According to r²SCAN-D4//ωB97X-D3(BJ), the dissociation of gaseous Co(CO)₂(NO)(PH₃) into Co(CO)₂(NO) and PH₃ (remark: not checked against measurements) has a bond dissociation energy at 0 K of 1.58 eV.
According to B2GP-PLYP-D3(BJ)//ωB97X-D3(BJ), the gas-phase dissociation ScBr2(NH2) → ScBr(NH2) + Br (remark: not checked against measurements) has a bond dissociation energy at 0 K of 4.75 eV.
At the PBE0-D3(BJ)//ωB97X-D3(BJ) level, the SeH + F channel of gas-phase SeHF dissociation (remark: not checked against measurements) shows a bond dissociation energy at 0 K of 3.20 eV.
At the B2GP-PLYP-D3(BJ)//ωB97X-D3(BJ) level, the WHF + F channel of gas-phase WHF₂ dissociation (remark: not checked against measurements; a ground state's spin is unsure) shows a bond dissociation energy at 0 K of 5.91 eV.